Simulation summary

crystal  space group  case  theory  result
Sc$_{6}$Al$_{2}$N  Fm$\bar{3}$m, No. 225  -  LDA  D(E) averaged from about 0.4 eV below to about 0.4 eV above E$_{F}$ 0.831 states/eV per atom
PtNi5Al6  Cmmm  -  HISS  D(E) averaged from about 0.4 eV below to about 0.4 eV above E$_{F}$ 0.282 states/eV per atom
Ti2Ta2CoAl7  Imm2  neutral H interstitial, 24-atom cell  HISS  D(E) averaged from about 0.4 eV below to about 0.4 eV above E$_{F}$ 0.318 states/eV per atom; spin polarization near E$_{F}$ -2.58 %; cell spin magnetic moment 3.721 μ_B; maximum local spin moment 1.923 μ_B
Zr$_{2}$AgAl$_{2}$  P4/mbm, No. 127  neutral missing zirconium atom, 40 atoms/cell  optB88-vdW  D(E) averaged from about 0.4 eV below to about 0.4 eV above E$_{F}$ 0.588 states/eV per atom
Sr$_{2}$Pd$_{3}$ZnSi$_{4}$  C222, No. 21  -  r2SCAN+rVV10  D(E) averaged from about 0.4 eV below to about 0.4 eV above E$_{F}$ 0.384 states/eV per atom
HfZrSn  Pnma, No. 62  neutral missing tin atom, 24 atoms/cell  r2SCAN+SOC  D(E) averaged from about 0.4 eV below to about 0.4 eV above E$_{F}$ 0.874 states/eV per atom
La2Pt3HfGe4  P-4m2  -  PBEsol  D(E) averaged from about 0.4 eV below to about 0.4 eV above E$_{F}$ 0.386 states/eV per atom
SrRhGeSi2  I4mm  neutral Rh vacancy, 25-atom cell  optB88-vdW  D(E) averaged from about 0.4 eV below to about 0.4 eV above E$_{F}$ 0.371 states/eV per atom